DFT results

Compound  Space group  Case  Method  Remark  E_B(Zr 3d) − E_B(Zr 3d, perfect crystal) [eV]
monoclinic ZrO2  P21/c  interstitial C, charge +2, atom: Zr with 7 O at 2.03 to 2.28 Å and 1 C at 2.64 Å, 2.6 Å from the defect  PBEsol ΔSCF on r²SCAN geometries  such values missed their lab check, which had only other elements  0.61